According to rev-vdW-DF2, MoO2 on Mo(111) (remark: this method missed its lab check on binding energies) has a Gibbs adsorption energy within the harmonic approximation at 200 °C and 10 Pa of -5.92 eV, a Gibbs adsorption energy within the harmonic approximation at 300 °C and 10 Pa of -5.63 eV and a Gibbs adsorption energy within the harmonic approximation at 400 °C and 10 Pa of -5.34 eV. According to r2SCAN+rVV10//rev-vdW-DF2, Si(CH3)3(OC(CH3)(CHC(CH3)(O)))/Ir(111) (remark: the same calculation in rev-vdW-DF2 missed its lab check on binding energies) has a Gibbs adsorption energy within the harmonic approximation at 200 °C and 10 Pa of -1.11 eV, a Gibbs adsorption energy within the harmonic approximation at 300 °C and 10 Pa of -0.77 eV and a Gibbs adsorption energy within the harmonic approximation at 400 °C and 10 Pa of -0.43 eV. According to r2SCAN+rVV10//rev-vdW-DF2, AlH3 adspecies on the Al termination of RuAl(100) (remark: the same calculation in rev-vdW-DF2 missed its lab check on binding energies) has a Gibbs adsorption energy within the harmonic approximation at 200 °C and 10 Pa of -1.39 eV, a Gibbs adsorption energy within the harmonic approximation at 300 °C and 10 Pa of -1.13 eV and a Gibbs adsorption energy within the harmonic approximation at 400 °C and 10 Pa of -0.88 eV. According to r2SCAN+rVV10//rev-vdW-DF2, CF3CHO on Ru(0001) (remark: the same calculation in rev-vdW-DF2 missed its lab check on binding energies) has a Gibbs adsorption energy within the harmonic approximation at 200 °C and 10 Pa of -0.53 eV, a Gibbs adsorption energy within the harmonic approximation at 300 °C and 10 Pa of -0.25 eV and a Gibbs adsorption energy within the harmonic approximation at 400 °C and 10 Pa of 0.04 eV. At the rev-vdW-DF2 level, CH3CH(CH3)NH2 adsorbed on Ni/Si-terminated NiSi(111) (remark: this method missed its lab check on binding energies) shows a Gibbs adsorption energy within the harmonic approximation at 200 °C and 10 Pa of -0.25 eV, a Gibbs adsorption energy within the harmonic approximation at 300 °C and 10 Pa of 0.01 eV and a Gibbs adsorption energy within the harmonic approximation at 400 °C and 10 Pa of 0.26 eV. At the RPBE//rev-vdW-DF2 level, MoOCl4 adsorbed on Mo/Si-terminated tetragonal MoSi2(110) (remark: the same calculation in rev-vdW-DF2 missed its lab check on binding energies) shows a Gibbs adsorption energy within the harmonic approximation at 200 °C and 10 Pa of -1.65 eV, a Gibbs adsorption energy within the harmonic approximation at 300 °C and 10 Pa of -1.37 eV and a Gibbs adsorption energy within the harmonic approximation at 400 °C and 10 Pa of -1.09 eV. At the rev-vdW-DF2 level, AlF3 on Rh(211) (remark: this method missed its lab check on binding energies) shows a Gibbs adsorption energy within the harmonic approximation at 200 °C and 10 Pa of -0.51 eV, a Gibbs adsorption energy within the harmonic approximation at 300 °C and 10 Pa of -0.27 eV and a Gibbs adsorption energy within the harmonic approximation at 400 °C and 10 Pa of -0.04 eV. At the r2SCAN+rVV10//rev-vdW-DF2 level, SiBr3Cl adsorbed on Si-terminated C54-TiSi2(111) (remark: the same calculation in rev-vdW-DF2 missed its lab check on binding energies) shows a Gibbs adsorption energy within the harmonic approximation at 200 °C and 10 Pa of 0.83 eV, a Gibbs adsorption energy within the harmonic approximation at 300 °C and 10 Pa of 1.09 eV and a Gibbs adsorption energy within the harmonic approximation at 400 °C and 10 Pa of 1.35 eV. At the RPBE//rev-vdW-DF2 level, AlH2(Me-amd) adsorbed on the Al/Ni-terminated (110) surface of NiAl (Me-amd: N,N'-dimethylacetamidinate) (remark: the same calculation in rev-vdW-DF2 missed its lab check on binding energies) shows a Gibbs adsorption energy within the harmonic approximation at 200 °C and 10 Pa of 0.02 eV, a Gibbs adsorption energy within the harmonic approximation at 300 °C and 10 Pa of 0.29 eV and a Gibbs adsorption energy within the harmonic approximation at 400 °C and 10 Pa of 0.56 eV. At the optB88-vdW//rev-vdW-DF2 level, SiO adsorbed on the Al/Co-terminated CoAl(110) surface (remark: the same calculation in rev-vdW-DF2 missed its lab check on binding energies) shows a Gibbs adsorption energy within the harmonic approximation at 200 °C and 10 Pa of -1.48 eV, a Gibbs adsorption energy within the harmonic approximation at 300 °C and 10 Pa of -1.23 eV and a Gibbs adsorption energy within the harmonic approximation at 400 °C and 10 Pa of -0.99 eV. At the rev-vdW-DF2 level, c-CH2CH2CH2CH2CH2CH2CH2CH2/Cu(111) (remark: this method missed its lab check on binding energies) shows a Gibbs adsorption energy within the harmonic approximation at 200 °C and 10 Pa of 0.57 eV, a Gibbs adsorption energy within the harmonic approximation at 300 °C and 10 Pa of 0.82 eV and a Gibbs adsorption energy within the harmonic approximation at 400 °C and 10 Pa of 1.06 eV. At the optB88-vdW//rev-vdW-DF2 level, CpH on the Al/Ir-terminated IrAl(110) surface (remark: the same calculation in rev-vdW-DF2 missed its lab check on binding energies) shows a Gibbs adsorption energy within the harmonic approximation at 200 °C and 10 Pa of -0.43 eV, a Gibbs adsorption energy within the harmonic approximation at 300 °C and 10 Pa of -0.14 eV and a Gibbs adsorption energy within the harmonic approximation at 400 °C and 10 Pa of 0.15 eV. According to rev-vdW-DF2, Ni(Me-amd)2 adsorbed on Si-terminated NiSi2(111) (Me-amd: N,N'-dimethylacetamidinate) (remark: this method missed its lab check on binding energies) has a Gibbs adsorption energy within the harmonic approximation at 200 °C and 10 Pa of -2.22 eV, a Gibbs adsorption energy within the harmonic approximation at 300 °C and 10 Pa of -1.87 eV and a Gibbs adsorption energy within the harmonic approximation at 400 °C and 10 Pa of -1.52 eV. According to rev-vdW-DF2, CH3C(CH2)OH adsorbed on the Al/Rh-terminated RhAl(110) surface (remark: this method missed its lab check on binding energies) has a Gibbs adsorption energy within the harmonic approximation at 200 °C and 10 Pa of 0.24 eV, a Gibbs adsorption energy within the harmonic approximation at 300 °C and 10 Pa of 0.52 eV and a Gibbs adsorption energy within the harmonic approximation at 400 °C and 10 Pa of 0.79 eV. According to optB88-vdW//rev-vdW-DF2, CH3OH on W(110) (remark: the same calculation in rev-vdW-DF2 missed its lab check on binding energies) has a Gibbs adsorption energy within the harmonic approximation at 200 °C and 10 Pa of 0.27 eV, a Gibbs adsorption energy within the harmonic approximation at 300 °C and 10 Pa of 0.50 eV and a Gibbs adsorption energy within the harmonic approximation at 400 °C and 10 Pa of 0.73 eV. At the r2SCAN+rVV10//rev-vdW-DF2 level, Al(C2H5)2Cl on Al-terminated gamma-TiAl(110) (remark: the same calculation in rev-vdW-DF2 missed its lab check on binding energies; some starts fell apart, so it may be short-lived; the slab's lower magnetic state isn't used) shows a Gibbs adsorption energy within the harmonic approximation at 200 °C and 10 Pa of -0.25 eV, a Gibbs adsorption energy within the harmonic approximation at 300 °C and 10 Pa of 0.03 eV and a Gibbs adsorption energy within the harmonic approximation at 400 °C and 10 Pa of 0.32 eV. According to rev-vdW-DF2, N2 adspecies on the Al termination of Al3Ti(110) (remark: this method missed its lab check on binding energies) has a Gibbs adsorption energy within the harmonic approximation at 200 °C and 10 Pa of 0.47 eV, a Gibbs adsorption energy within the harmonic approximation at 300 °C and 10 Pa of 0.72 eV and a Gibbs adsorption energy within the harmonic approximation at 400 °C and 10 Pa of 0.97 eV. According to rev-vdW-DF2, AlBrCl2 adspecies on the Al termination of Al3Ta(110) (remark: this method missed its lab check on binding energies) has a Gibbs adsorption energy within the harmonic approximation at 200 °C and 10 Pa of -1.03 eV, a Gibbs adsorption energy within the harmonic approximation at 300 °C and 10 Pa of -0.77 eV and a Gibbs adsorption energy within the harmonic approximation at 400 °C and 10 Pa of -0.51 eV. At the optB88-vdW//rev-vdW-DF2 level, Ru(CO)4 adsorbed on CsCl-type RuSi(110) with Ru/Si termination (remark: the same calculation in rev-vdW-DF2 missed its lab check on binding energies) shows a Gibbs adsorption energy within the harmonic approximation at 200 °C and 10 Pa of -1.83 eV, a Gibbs adsorption energy within the harmonic approximation at 300 °C and 10 Pa of -1.54 eV and a Gibbs adsorption energy within the harmonic approximation at 400 °C and 10 Pa of -1.26 eV.